Simulation summary

Calculations on Li2TiWO6 (R3) (at 6 GPa) with PBEsol yield a unit-cell parameter a of 5.000 Å, a c of 13.63 Å, a mass per unit volume of 5.768 g/cc and an average nearest-neighbor distance of 1.873 Å.